Simulation summary

Task: estimate the LAK on r²SCAN geometries result for an O atom (bonded to 1 Ga and 2 Zn; to 1 Ga and 3 Zn without the defect; 3.70 Å from the defect) at an O vacancy (charge +2; the missing O was bonded to 1 Ga and 2 Zn; nearest metals Zn at 2.0 Å, Ga at 2.0 Å, Zn at 2.5 Å, Zn at 3.2 Å and Ga at 3.2 Å) in amorphous ternary oxide containing gallium and zinc in a mole ratio of 1 to 5 (remark: such values missed their lab check; a learned potential made the glass).
Answer: ¹⁷O quadrupolar coupling constant C_Q 3.94 MHz

Task: estimate the r²SCAN with HSE06 band edges result for a Ba substitutional on Ga in wurtzite gallium mononitride (remark: such peaks were too low in GaN; this method missed its lab check on levels).
Answer: emission peak energy for radiative electron capture in charge state 0 1.42 eV

Task: estimate the r2SCAN result for orthorhombic Pca2_1 Hf0.5Zr0.5O2 doped with Ge on 3.12% of the cation sites, with uncompensated vacancies on 3.12% of the O sites (zero stress, single Zr16Hf15GeO62 SQS, single domain, axis 1 ∥ long axis, axis 3 ∥ P (fluorite reference)) (remark: not checked against measurements).
Answer: e33 piezoelectric coefficient -1.36 C/m², e31 piezoelectric coefficient -1.79 C/m², e32 piezoelectric coefficient -1.76 C/m², e15 piezoelectric coefficient -0.28 C/m² and e24 piezoelectric coefficient 0.66 C/m²

Task: estimate the HSE06+rVV10 on r²SCAN+rVV10 geometries result for single Rh atom on free-standing graphene with a six-atom vacancy (one ring removed) whose 6 edge atoms are each terminated by one H (remark: not checked against measurements).
Answer: out-of-plane migration barrier through the layer from the landing site 1.08 eV

Q: What does rev-vdW-DF2 give for Si2/γ-TiAl(110) (Al-terminated) (remark: this method missed its lab check)?
A: The ΔE_f [SiH4(g)/H2(g) reference] is -0.94 eV.

Task: estimate the optB88-vdW//rev-vdW-DF2 result for H adatom on the Ru(0001) surface with an initial CO areal density of 7.5 nm⁻² (surface cell area 1.59 nm²) (remark: the same calculation in rev-vdW-DF2 missed its lab check on clean surfaces).
Answer: ΔE_form, H2(g) reference -0.44 eV

Task: estimate the transition-state theory with Eckart tunneling on PW6B95-D3(BJ)//ωB97X-D3(BJ) result for the gas-phase formation of MoO2(SiH3)Br and HBr from MoO2Br2 and SiH4 by silylation (remark: not checked against measurements).
Answer: log10 of the bimolecular rate constant in cm³/(molecule·s) at 100 °C (high-pressure limit) -35.2, log10 of the bimolecular rate constant in cm³/(molecule·s) at 200 °C (high-pressure limit) -30.4, log10 of the bimolecular rate constant in cm³/(molecule·s) at 300 °C (high-pressure limit) -27.2 and log10 of the bimolecular rate constant in cm³/(molecule·s) at 400 °C (high-pressure limit) -24.9

Q: What does r²SCAN+rVV10 give for the etch step (*O)SiF3 + H2O(g) → *OH + SiF3(OH)(g) (H2O breaking the last Si-O back bond; once the site has reacted with 1 HF) on hydroxylated α-quartz SiO2(0001) with 9.7 geminal silanols per nm² (1.44 nm² surface cell) (remark: this method missed its lab check on barriers)?
A: The energy barrier from the adsorbed state is 1.28 eV, the E_TS − E_separated reactants is 0.77 eV, the transition-state energy relative to the adsorbed products is 1.15 eV and the overall activation energy with desorption included, taken as the largest climb from any state to a later one is 1.28 eV.